DFT results

compound & symmetry & case & method & remark & surface energy referenced to the bulk and molecular H2 [J/m2] \\
\hline
zinc-blende SiGe(110) surface & - & 9.8 Å slab, dangling bonds saturated with H & WC & - & 0.279 \\
4H-germanium(0001) surface & P63/mmc, No. 194 & 6.6 Å slab, dangling bonds saturated with H & DFT (LDA) & doubtful: it includes the strain energy of another functional's geometry & 0.206 \\
open-framework silicon (Si24) & - & (001) face, 6.3 Å slab, dangling bonds saturated with H & DFT-r2SCAN & - & 0.086 \\
2H-SiC & P63mc & (10-10) surface, 13.3 Å film, hydrogen-capped & WC & doubtful: it includes the strain energy of another functional's geometry & 0.024 \\